Simulation summary

hexagonal GdNiP in P6₃/mmc / DFT (r2SCAN) / elastic constant (C11): 239 GPa / elastic constant (C12): 100 GPa / elastic constant (C13): 84.2 GPa / elastic constant (C33): 164 GPa / elastic constant (C44): 67.8 GPa
monoclinic Y₃Co₂Sn₄ in C2/m / DFT (r2SCAN) / elastic constant (C44): 42.5 GPa / elastic constant (C55): 32.8 GPa / elastic constant (C66): 63.0 GPa / elastic constant (C15): -0.3 GPa / elastic constant (C25): 11.4 GPa / elastic constant (C35): -13.4 GPa
olivine-type Na₂ZnCl₄ / DFT (r2SCAN) / elastic constant (C11): 25.3 GPa / elastic constant (C12): 13.4 GPa / elastic constant (C13): 14.4 GPa / elastic constant (C22): 26.7 GPa / elastic constant (C23): 14.8 GPa / elastic constant (C33): 41.8 GPa
LaRh2Ge in Cmcm / DFT (r2SCAN) / elastic constant (C44): 41.6 GPa / elastic constant (C55): 64.6 GPa / elastic constant (C66): 35.8 GPa